Within HSE06, MgZn2As2 in P-3m1, no. 164 is found to have a theoretical direct gap Eg^dir of 1.57 eV.
Sb2OSeS in C2/m, no. 12 was studied in HSE06+D3 (remark: without LO-TO splitting), where its highest Γ-point phonon frequency equals 633 1/cm.
Within r²SCAN, GdScRuB6 in Pbam, no. 55 is found to have a bulk modulus of 219 GPa.
Ti7O9N2 in C2/m, no. 12 was studied in r²SCAN, from the optical spectrum, where its conduction-electron plasma energy equals 2.93 eV.
Within Boltzmann equation in r²SCAN, with Ba's mass set to 87.6, Ba2AlNbO6 in Fm-3m, no. 225 (temperature: 300, grain: 20, mass of: Ba, mass: 87.6) is found to have an orientation-averaged phonon thermal conductivity at 300 K from the Boltzmann transport equation using r²SCAN and a modified mass for one element of 8.66 W m-1 K-1, a lattice thermal conductivity along the most conductive direction at 300 K (BTE, r2SCAN, atomic mass of one element changed) of 8.66 W m-1 K-1, a κ_lat along the lowest-conductivity axis (T = 300 K, BTE, r²SCAN, mass of one atomic species changed) of 8.66 W m-1 K-1, a lattice thermal conductivity anisotropy κ_max/κ_min at 300 K with one element's mass changed (BTE, r2SCAN) of 1.00, an orientationally averaged lattice thermal conductivity κl at 300 K with monoisotopic elements and mass substitution on one species (Peierls–Boltzmann equation, r2SCAN) of 8.69 W m-1 K-1 and a r²SCAN BTE mode-averaged phonon linewidth normalized by frequency at 300 K with mass substitution on one element of 2.05 %.
Within Boltzmann equation in PET-MAD, on a structure that the potential relaxed and DFT didn't, BaLa2In2O7 in P42/mnm (temperature: 300) is found to have a MLIP-BTE fraction of phonon thermal conductivity arising from intermode tunneling at 300 K of 30.02 %, a four-phonon scattering fraction for heat-carrying phonons at 300 K (BTE, MLIP) of 4.6 %, a Λ50 at 300 K (phonon BTE, MLIP) of 20.8 nm, an aa component of the lattice thermal conductivity tensor at 300 K (phonon Boltzmann equation, ML interatomic potential) of 2.28 W m-1 K-1, a BTE-calculated LTC along the b axis at 300 K using a machine-learning force field (MLFF) of 2.28 W m-1 K-1 and a c-axis lattice thermal conductivity at 300 K from the Boltzmann transport equation with a machine-learned potential of 2.01 W m-1 K-1.
Within HSE06, Nb2Se9 in P-1, no. 2 is found to have a min[E_CB2(k) − E_CB1(k)] for k near the CBM (HSE06, up to 5 eV) of 0.01 eV and a limited electron m*_DOS (HSE06) of 2.06 m0.
Within r²SCAN+U, Ni4MoO5 in I4/m is found to have a shear modulus of 81 GPa and an E of 214 GPa.
Within r²SCAN, a (10-14)-oriented surface of LuCu2Zn2P3 in R-3m, no. 166 is found to have a surface energy per unit area of 0.55 J/m^2.
A (10-14)-oriented surface of Zn4Ga5Al3O16 in R-3m, no. 166 was studied in r²SCAN, where its surface energy per unit area equals 1.39 J/m^2.
Within HSE06, Sc2TiO5 in Cm is found to have a theoretical band-gap energy of 5.02 eV.
Within r²SCAN+rVV10, Ca2PtInGaAs3 in P3m1, no. 156 is found to have a density of 6.16 g/cm³, a formation energy ΔEcp relative to the most competing phases of 165 meV atom⁻¹, a cohesive energy per atom of 3.96 eV atom⁻¹ and a total density of states (TDOS) at EF of 0.28 per eV per atom.
A (0001)-oriented surface of In3SnO6 in R-3, no. 148 was studied in r²SCAN, where its ionization potential (IP) equals 6.13 eV.
GaAlGeSiAs2 in P3m1, no. 156 was studied in r²SCAN+rVV10, where its enthalpy of formation equals -0.32 eV atom⁻¹.
Within r²SCAN, the (11-22) surface of LaPt4Cu in P-6m2 is found to have an E_vac − EF of 4.44 eV.
Ag4Ni3O8 in C2/m, no. 12 was studied in r²SCAN+U+rVV10, where its site magnetic moment (max.) equals 1.03 μB, its saturation magnetisation μ_0M_s equals 0.00 T and its abs((N_↑ − N_↓)/(N_↑ + N_↓)) at EF equals 73 %.